DFT results

crystal, symmetry, case, method, remark, energy of solution ΔE_sol (ZPE not included) [eV]
tetragonal Si2W, "I4/mmm, No. 139", "one B atom captured by the Si monovacancy, B adjacent to 5 Si and 5 W, including the cost of creating the vacancy, alpha-rhombohedral boron as B source, elemental reservoir for the removed Si", DFT (r2SCAN), not checked against measurements; vacancy energies converge slowly with the cell's size in this crystal, 1.45